Simulation summary

Sb substituting for Si at the coincidence interface of tetragonal MoSi2(110) with Ta-terminated WC-type TaN(0001), A = 0.71 nm² per solute, coincidence lattice of 4:9 surface meshes, azimuthal rotation 0.1°, TaN strained by 2.8% and 2.5%
functional: DFT-PBEsol
remark: the same calculation in r2SCAN missed its lab check; an idealized interface, with no sites tried inside the TaN; the conductor would break within itself first
Rice-Wang embrittlement energy per solute atom, signed negative for embrittlers and positive for cohesion enhancers, solute ending up on the MoSi2 fracture surface: -2.01 eV

Cr at the Σ13 (510) symmetric tilt grain boundary about [001] in bcc Mo, area per solute atom of 0.76 nm²
functional: DFT-PBEsol
remark: only its sign in r2SCAN was checked against measurements
solute-induced change in the work of separation per solute atom in the Rice-Wang model, solute staying where cleavage leaves it (negative = embrittling): 0.39 eV

Mo(110)/double-layer graphene coincidence interface containing C, 1 solute per 1.12 nm², 16:22 surface-cell coincidence, twist 6.2°, graphene strain -0.1% and -2.6%
functional: r²SCAN+rVV10
remark: the same calculation in r2SCAN missed its lab check; an idealized interface, with no sites tried inside the graphene; may not be fully relaxed
strengthening/embrittling energy per solute atom in the Rice-Wang model (solute on the cleaved graphene face, embrittling when negative): 6.49 eV
solute-induced change in the work of separation per unit area (solute on the graphene fracture surface): 0.93 J/m^2

C substituting for Si at the metastable form of the coincidence interface of Si-terminated NiSi2(111) with N-terminated TiN(111), A = 0.88 nm² per solute, coincidence lattice of 7:12 surface meshes, azimuthal rotation 10.9°, TiN strained by -2.8% and -2.8%
functional: DFT-PBEsol
remark: the same calculation in r2SCAN missed its lab check; an idealized interface, with no sites tried inside the TiN; the clean interface may be only metastable; the conductor would break within itself first; the fracture surfaces are metastable
Rice-Wang embrittlement energy per solute atom, signed negative for embrittlers and positive for cohesion enhancers, solute ending up on the NiSi2 fracture surface: 0.13 eV

Mg-doped Σ13 (31-40)[0001] symmetric tilt grain boundary in hcp Ru, area per solute atom of 0.83 nm²
functional: DFT (r2SCAN)
remark: only its sign was checked against measurements; the host has moments that may be an artifact
solute-induced change in the work of separation per solute atom in the Rice-Wang model, solute staying where cleavage leaves it (negative = embrittling): -0.76 eV
change in work of separation per unit area (solute left in its as-cleaved position): -0.15 J/m^2

interstitial H at the coincidence interface of Al-terminated θ-CuAl2(001) with Ta-terminated WC-type TaN(0001), one solute atom per 1.08 nm², matched at 3:15 surface cells, rotated by 15°, TaN strained by 0.1% and -3.7%
functional: DFT (r2SCAN)
remark: this method missed its lab check; an idealized interface, with no sites tried inside the TaN; the host has moments that may be an artifact; the conductor would break within itself first; the fracture surfaces are metastable
Rice-Wang embrittlement energy per solute atom, signed negative for embrittlers and positive for cohesion enhancers, solute ending up on the CuAl2 fracture surface: -0.37 eV
change in Griffith work of interfacial separation due to the solute, per unit area, solute on the CuAl2 free surface after cleavage: -0.05 J/m^2

Si at a Σ = 13 (510)[001] symmetric tilt GB in face-centred cubic Al, area per solute atom of 1.22 nm²
functional: DFT-PBEsol
remark: only its sign in r2SCAN was checked against measurements
Rice-Wang strengthening energy per solute atom (positive = strengthening, negative = embrittling), solute in its most stable site on either fracture surface: 0.00 eV

B at the coincidence interface of Ru(0001) with TiN(001), one solute atom per 1.01 nm², matched at 16:11 surface cells, rotated by 4.3°, TiN strained by 3.1% and -0.2%
functional: RPBE
remark: the same calculation in r2SCAN missed its lab check; an idealized interface, with no sites tried inside the TiN
Rice-Wang change in work of separation per solute atom, solute on the Ru fracture surface (negative if embrittling): 0.51 eV